First-principles data

PBEsol at r2SCAN's lattice gives Si on Ga's site next to interstitial H in CuAu-I ordered InGaAs2 in P-4m2 (In and Ga in alternate (001) planes (the real alloy is mostly random), charge 0, Cs symmetry) a bond length Si-H (at the defect, 64-site cell, one k-point) of 1.542 Å.

r2SCAN+rVV10 predicts that perovskite SrTiO3 with 1 Hf for Ti in 4 formula units ((110) film clamped to the lattice of SrRuO3, space group P1) (remark: not checked against measurements; for one orientation of the dopants) has a strain energy relative to the stress-free cell of 19.3 meV per formula unit, a mean in-plane stress (positive if tensile) of -3.6 GPa and an imposed biaxial strain (positive if tensile) of -0.91 %.

r2SCAN+rVV10//rev-vdW-DF2 predicts that a (10-12)-oriented surface of WAl$_{5}$ in P6$_{3}$22 (outer planes as cut: Al2/Al2/Al2/AlW at depths of 0.0/0.5/1.0/1.5 Å) (remark: not checked against measurements) has a work function of 4.63 eV.

HSE06 on r2SCAN geometries gives an O atom (neighbours Ga at 1.87 Å (which has 3 O), Zn at 2.00 Å (4 O), In at 2.22 Å (6 O); 2.89 Å from the defect) at an O vacancy (charge +1; the missing O was bonded to 1 In, 1 Ga and 1 Zn; nearest metals Ga at 1.8 Å, Zn at 2.1 Å, In at 2.4 Å, Zn at 3.3 Å and Zn at 3.8 Å) in amorphous mixed oxide of indium, gallium and zinc in the atomic proportions 5:1:6 (remark: not checked against measurements; a learned potential made the glass; it may ionize in a larger cell; this form is never the stable one in HSE06) an isotropic ¹⁷O hyperfine coupling of -67.8 MHz, a principal ¹⁷O hyperfine value (smallest in size) of -56.7 MHz, a principal ¹⁷O hyperfine value (middle in size) of -57.5 MHz and a principal ¹⁷O hyperfine value (largest in size) of -89.1 MHz.

RPBE on r2SCAN geometries gives magnesium interstitial in amorphous Cu$_{50}$Ta$_{50}$ (relaxed from the largest voids, mean over sites) (remark: the same calculation in r2SCAN missed its lab check; a learned potential made the glass; single hops understate the barrier to diffusion) a barrier of the easiest single hop of 1.30 eV.

transition-state theory on rev-vdW-DF2//r2SCAN+rVV10 gives the reaction O-[C4H12NSi]* + WCl5 → O-WCl4* + [C4H12NSi]Cl at a full inhibitor layer of bis(dimethylamino)dimethylsilane (bound by SiMe2(NMe2)2 + H* → SiC4H12N* + C2H7N; 1.8 per nm²), less one molecule per cell, on amorphous Al2O3 with 7.2 OH per nm² (1.11 nm² cell, gas at 10 Pa) (remark: not checked against measurements; an unconfirmed saddle; one patch of a glass that a learned potential made; other bonds change too; the slab has a lower form; with estimated vibrations) a log10 of the rate constant of the reaction from the adsorbed state in s⁻¹ (400 °C) of 6.6.

RPBE//rev-vdW-DF2 predicts that splitting of CH$_{3}$CO* into co-products CH$_{3}$* and CO* on the (10-15) face of ruthenium (remark: not checked against measurements) has a reaction energy (each species adsorbed separately) of -0.57 eV.

r2SCAN+rVV10 gives a capacitor at V = 0 (film: wurtzite AlN (0001), both electrodes: NiSi$_{2}$ (111) with Si termination) (8 cation planes thick, fluorite-type NiSi2 strained to fit the film, abrupt single-domain model, at the interface that the polarization points toward) (remark: not checked against measurements; the electrode is strained by up to 5.8%; an electrode reconstructed) an areal density of contacts from the film's Al to the electrode's Ni of 3.0 per nm², a shortest length of contacts from the film's Al to the electrode's Ni of 2.47 Å, a mean length of contacts from the film's Al to the electrode's Ni of 2.47 Å, an areal density of contacts from the film's Al to the electrode's Si of 9.0 per nm², a shortest length of contacts from the film's Al to the electrode's Si of 2.52 Å and a mean length of contacts from the film's Al to the electrode's Si of 2.52 Å.

DFT-r2SCAN predicts that an O atom (bonded to 1 In and 3 Zn; 3.94 Å from the defect) at interstitial H (charge +1; as a hydroxyl; nearest metals Zn at 2.4 Å, In at 2.5 Å, Zn at 2.6 Å, In at 2.6 Å and In at 2.7 Å) in amorphous InZnO_x (In/Zn = 1/1) (remark: not checked against measurements; a learned potential made the glass; without the cell's charged background, about 0.2 eV higher per unit of positive charge; with the core hole its sign may differ) has an initial-state O 1s binding-energy shift (relative to its element's mean in the defect-free film) of -0.07 eV and an initial-state O 1s binding-energy shift (relative to the same atom without the defect) of 0.32 eV.

DFT-r2SCAN predicts that a (10-10)-oriented surface of zinc oxide in P6$_{3}$mc (wurtzite structure, 19.6 Å slab, relaxed in the 1×1 cell, cut between atomic planes 1.87 Å apart, with Zn and O outermost on both sides, for the outermost O atom) has an outward displacement from the bulk site of -0.02 Å, a lateral displacement from the bulk site of 0.05 Å, a Bader charge of -1.22 e and a shortest O-Zn distance of 1.845 Å.

transition-state theory on r2SCAN+rVV10 gives the reaction Hf(NMe2)4 → HfC8H24N4(H)* (in which the surface's O-H bond parts, with what it took from the surface in brackets; Hf(NMe2)4 = tetrakis(dimethylamido)hafnium) at a full inhibitor layer of pyrrole (bound by pyrrole + OH* → C4H4N* + H2O; 3.3 per nm²) on amorphous HfO2 with 6.7 OH per nm² (1.19 nm² cell, gas at 10 Pa) (remark: not checked against measurements; from a constrained structure, not a true saddle; one patch of a glass that a learned potential made; the top may be a constrained point on the way into the layer; with estimated vibrations) a Arrhenius activation energy of the reaction from the adsorbed state (250 °C) of 0.42 eV, a log10 of the prefactor of the reaction from the adsorbed state in s⁻¹ (250 °C) of 7.7, a log10 of the rate constant of the reaction from the adsorbed state in s⁻¹ (250 °C) of 3.6, a log10 of the reverse rate constant in s⁻¹ (250 °C) of 2.4 and a log10 of the forward rate per site in s⁻¹, ignoring the reverse reaction (250 °C) of -3.1.

transition-state theory with Eckart tunneling on CCSD(T)//ωB97X-D3(BJ) gives the abstraction reaction Zn(CH$_{3}$)$_{2}$ + OH → Zn(CH$_{2}$)(CH$_{3}$) + H$_{2}$O in the gas phase (remark: this method's rates of abstraction were about tenfold off measurements; overstated, as the saddle lies below the reactants; its basis overbinds saddles with such heavy atoms, so the barrier is probably too low) a log10 of the rate constant in cm³ molecule⁻¹ s⁻¹ (100 °C, high-pressure limit) of -9.5, a log10 of the rate constant in cm³ molecule⁻¹ s⁻¹ (200 °C, high-pressure limit) of -9.8, a log10 of the rate constant in cm³ molecule⁻¹ s⁻¹ (300 °C, high-pressure limit) of -10.1 and a log10 of the rate constant in cm³ molecule⁻¹ s⁻¹ (400 °C, high-pressure limit) of -10.2.